Computed values

| Formula | Space group | Case | Functional | Result | measured |
|---|---|---|---|---|---|
| HfNb3O8 | Immm | +1.2% biaxial strain in the (010) plane | r²SCAN | cell length a 6.129 Å; cell parameter along the b axis 6.773 Å; cell parameter along the c axis 7.049 Å; calculated density 6.642 g/cm3; mean nearest-neighbor separation 2.033 Å; shortest O–X distance (X in the first shell) 1.980 Å | - |
| Ga4Br7 | R-3m | +0.75% biaxial strain in the (0001) plane | r²SCAN | cell length a 7.418 Å; cell parameter along the c axis 44.86 Å; calculated density 3.907 g/cm3; mean nearest-neighbor separation 2.568 Å; shortest Br–X distance (X in the first shell) 2.327 Å; maximum first-shell bond length around bromine 2.551 Å | - |
| CrMn4Co10Ge5 | R-3m | - | PBE | cell length a 4.054 Å; cell parameter along the c axis 49.64 Å | - |
| SnZrS2 | R-3m | at 0.5 GPa | PBEsol | cell length a 3.455 Å; cell parameter along the c axis 24.71 Å; calculated density 5.345 g/cm3; mean nearest-neighbor separation 2.719 Å; shortest S–X distance (X in the first shell) 2.554 Å; maximum first-shell bond length around sulfur 2.554 Å | - |
| Cs4HFI2 | Cmmm | - | PBE | cell length a 12.48 Å; cell parameter along the b axis 13.02 Å; cell parameter along the c axis 4.323 Å; calculated density 3.808 g/cm3; mean nearest-neighbor separation 3.236 Å | - |
| Na2CoGaO4 | P-3m1 | at 15 GPa | PBE | cell length a 2.894 Å; cell parameter along the c axis 10.25 Å; calculated density 5.329 g/cm3; mean nearest-neighbor separation 2.036 Å; shortest Co–X distance (X in the first shell) 1.926 Å; maximum first-shell bond length around cobalt 1.926 Å | - |
| SrMnSi3O9 | P-6c2 | - | PBE+U | cell length a 6.533 Å; cell parameter along the c axis 9.781 Å | - |
| ScAlIn2O6 | R3 | -4.5% uniaxial strain along [0001] | PBEsol | cell length a 5.332 Å; cell parameter along the c axis 13.36 Å; calculated density 6.023 g/cm3; mean nearest-neighbor separation 1.974 Å; shortest Sc–X distance (X in the first shell) 2.040 Å; maximum first-shell bond length around scandium 2.163 Å | - |
| In3Cu5O4 | Cm | - | PBEsol | cell length a 5.880 Å; cell parameter along the b axis 6.146 Å; cell parameter along the c axis 10.23 Å; calculated density 6.522 g/cm3; mean nearest-neighbor separation 1.911 Å; β (conventional cell) 90.71 degrees | - |
| W2MoN3 | Imm2 | +2.4% biaxial strain in the (001) plane | r²SCAN | cell length a 2.929 Å; cell parameter along the b axis 17.69 Å; cell parameter along the c axis 4.881 Å; calculated density 13.28 g/cm3; mean nearest-neighbor separation 2.171 Å; shortest W–X distance (X in the first shell) 2.147 Å | - |
| LaLuAl2O6 | I-42m | - | PBE | cell length a 5.305 Å; cell parameter along the c axis 7.581 Å; calculated density 7.221 g/cm3; mean nearest-neighbor separation 2.007 Å | - |
| Bi2Te2S | - | sheet | PBE | cell length a 4.303 Å; mean nearest-neighbor separation 2.994 Å; thickness t measured between outermost atomic centres 7.312 Å | - |
| Hf9WCr3P | P63/mmc | - | PBE | cell length a 8.545 Å; cell parameter along the c axis 8.361 Å | - |
| Sn2Pt2S4Te3Se | - | sheet, +3% uniaxial strain along a shortest lattice vector | PBEsol | cell length a 7.495 Å; cell parameter along the b axis 13.17 Å; mean nearest-neighbor separation 2.522 Å; thickness t measured between outermost atomic centres 3.545 Å; shortest Te–X distance (X in the first shell) 2.660 Å; maximum first-shell bond length around tellurium 2.901 Å | - |
| W3Ge2Si4 | I4/mmm | +0.75% biaxial strain in the (001) plane | PBEsol | cell length a 3.263 Å; cell parameter along the c axis 23.76 Å; calculated density 10.62 g/cm3; mean nearest-neighbor separation 2.604 Å; shortest Ge–X distance (X in the first shell) 2.665 Å; maximum first-shell bond length around germanium 2.690 Å | - |
| ordered Pt2Ge0.5Si0.5 | C2/m | at 6 GPa | PBEsol | cell length a 7.184 Å; cell parameter along the b axis 3.911 Å; cell parameter along the c axis 7.206 Å; calculated density 15.79 g/cm3; mean nearest-neighbor separation 2.437 Å | - |
| TiMoS2Te2 | P3m1 | - | PBE+D3(BJ) | cell length a 3.395 Å; cell parameter along the c axis 12.77 Å; calculated density 6.035 g/cm3; mean nearest-neighbor separation 2.521 Å | - |
| ordered Sn0.5Ge0.5Bi2Te4 | C2/m | -2.25% biaxial strain in the (001) plane | PBE | cell length a 26.68 Å; cell parameter along the b axis 4.310 Å; cell parameter along the c axis 7.882 Å; calculated density 7.559 g/cm3; mean nearest-neighbor separation 3.043 Å; shortest Te–X distance (X in the first shell) 2.994 Å | - |
| B82 Ni2In | - | at 2 GPa | PBE | cell length a 4.300 Å; cell parameter along the c axis 5.228 Å; calculated density 9.213 g/cm3; mean nearest-neighbor separation 2.526 Å; shortest Ni–X distance (X in the first shell) 2.482 Å; maximum first-shell bond length around nickel 2.805 Å | Ni2In (β, B8, P63/mmc) at ambient pressure: a = 4.19, c = 5.15 Å |
| SrPbRu2O6 | Amm2 | +0.8% biaxial strain in the (001) plane | PBEsol | cell length a 7.457 Å; cell parameter along the b axis 3.243 Å; cell parameter along the c axis 9.996 Å; calculated density 8.147 g/cm3; mean nearest-neighbor separation 2.094 Å; shortest Ru–X distance (X in the first shell) 1.939 Å | - |
| ordered Na0.5Li0.5S | P6_3/mmc | +3% biaxial strain in the (0001) plane | PBEsol | cell length a 4.257 Å; cell parameter along the c axis 10.18 Å; calculated density 1.955 g/cm3; mean nearest-neighbor separation 2.452 Å; shortest Li–X distance (X in the first shell) 2.679 Å; maximum first-shell bond length around lithium 2.679 Å | - |
| BaLaFe2O5 | Pmma | - | PBE+U | cell length a 8.248 Å; cell parameter along the b axis 3.977 Å; cell parameter along the c axis 7.809 Å | - |
| PdNiZn2 | P4/mmm | -0.8% uniaxial strain along [110] | PBE | cell length a 3.014 Å; cell parameter along the c axis 5.844 Å; calculated density 9.253 g/cm3; mean nearest-neighbor separation 2.552 Å; shortest Pd–X distance (X in the first shell) 2.644 Å; maximum first-shell bond length around palladium 3.014 Å | - |
| K2NiF4-type Ca2SiO4 | - | - | PBEsol | cell length a 3.569 Å; cell parameter along the c axis 11.61 Å; calculated density 3.870 g/cm3; mean nearest-neighbor separation 1.937 Å; shortest Ca–X distance (X in the first shell) 2.292 Å; maximum first-shell bond length around calcium 2.526 Å | a = 3.564, c = 11.66 Å (α_HP); Ca2SiO4 (β, P21/c): density 3.28 g/cm³ (293 K) |